Within DFT-r2SCAN, a Ga atom (bonded to 4 O; 3.53 Å from the defect) at interstitial H (charge -1; as H on metal; nearest metals Zn at 1.6 Å, Zn at 1.9 Å, In at 2.5 Å, Zn at 2.7 Å and In at 2.8 Å) in amorphous InGaZnO4 (cooled at 3 K/ps) (remark: such values missed their lab check; a learned potential made the glass; usually not the lowest form at this charge; includes a lasting rearrangement of the glass) is found to have a C_Q (e²qQ/h) of ⁷¹Ga of 13.8 MHz and a η (EFG) of 0.73.